DFT results

r2SCAN+rVV10 gives the reaction Ga* + N2H4(g) → Ga(N2H4)* at a top Ga atom (originally bonded to 5 F) on GaF3(01-12) at its fivefold site (2.01 nm² supercell) (remark: not checked against measurements) a reaction energy of the ligand's uptake of -2.63 eV.

ωB97M-V//r2SCAN+rVV10 gives the reaction Hf* + F* + SiH4(g) → HfH* + SiH3F(g) at a top Hf atom (originally bonded to 6 F; already out on the surface, 6.3 Å from its lattice site) on fluorinated monoclinic HfO2(-111), with 18.3 F per nm² (in a rebuilt form of the surface, 1.31 nm² cell) (remark: not checked against measurements; the surface has many rebuilt forms, and lower ones may exist; the surface is metastable, as it has a lower form) a reaction energy of the ligand's uptake of 1.20 eV.

rev-vdW-DF2//r2SCAN+rVV10 gives the reaction Al(NMe3)* + NMe3(g) → Al(NMe3)2* at a top Al atom (originally bonded to 3 F and 3 O) on fluorinated α-Al2O3(0001) with 10.2 F/nm² (for a reconstructed variant of the surface, lateral cell area 1.37 nm²) (remark: not checked against measurements; a state may be metastable; the surface has many rebuilt forms, and lower ones may exist) a reaction energy of the ligand's uptake of -0.32 eV.